Q: What does GGA-PBEsol give for rhombohedral ordered Sc0.5Ga0.5N in R-3m (+2% biaxial strain in the (0001) plane)?
A: The shear modulus (VRH average) is 86.11 GPa, the Young's modulus (Voigt–Reuss–Hill average) is 224.6 GPa, the C11 is 377.0 GPa, the C12 is 111.1 GPa and the C13 is 89.60 GPa.

Q: What does GGA-PBEsol give for tetragonal intermetallic MoCu in P4/mmm (on the lattice of AuCu)?
A: The product of resistivity and electron mean free path in the ab plane is 6.110 10⁻¹⁶ Ω m² and the ρ0λ along c is 12.39 10⁻¹⁶ Ω m².

Q: What does r²SCAN give for hexagonal intermetallic IrAg in P-6m2 (on the lattice of IrCu)?
A: The DOS within ~0.2 eV of EF is 1.131 states/eV per atom, the average vF is 3.342 10⁵ m/s, the direction-averaged Drude plasma frequency is 6.825 eV, the intraband plasma energy for polarisation parallel to the basal plane is 7.348 eV, the Drude plasma energy ħω_p along the c axis is 5.633 eV and the (ρλ)_avg over directions is 5.998 10⁻¹⁶ Ω m².

Task: estimate the GGA-PBEsol result for elpasolite K2NaInF6.
Answer: bulk modulus K 43 GPa